Simulation summary

ZnBeB2O5 (P21/c) by r²SCAN → Debye sound velocity 4.48 km/s, maximum sound velocity over all directions 9.36 km/s, minimum acoustic velocity v_min over all propagation directions 2.87 km/s, acoustic impedance Z (polycrystal) 25.0 MRayl, Cahill minimum thermal conductivity κ_min at 300 K 1.51 W/mK
trigonal BaAg2S2 (P-3m1, trigonal) by r²SCAN → Debye sound velocity 2.05 km/s, maximum sound velocity over all directions 4.07 km/s, minimum acoustic velocity v_min over all propagation directions 1.45 km/s, acoustic impedance Z (polycrystal) 21.7 MRayl, Cahill minimum thermal conductivity κ_min at 300 K 0.48 W/mK